First-principles data

product complex of the gas-phase protolysis MoO2(acac)2 + HI → MoO2(acac)I + Hacac, singlet; Hacac: acetylacetone (enol), acac: acetylacetonate
functional: ωB97X-D3(BJ)
H-O distance (bond that the reaction forms): 1.00 Å
H-O Mayer bond order (bond that the reaction forms): 0.89

rock-salt GaN co-doped with 12.5 at.% Zn and 12.5 at.% Ge (cation basis), zero external stress, random alloy modelled by one Ga36Zn6Ge6N48 SQS
functional: HSE06 on r²SCAN+rVV10 geometries
remark: not checked against measurements
highest filled level relative to the wurtzite phase's (aligned at the anions): -0.05 eV
lowest empty level relative to the wurtzite phase's (aligned at the anions): -0.95 eV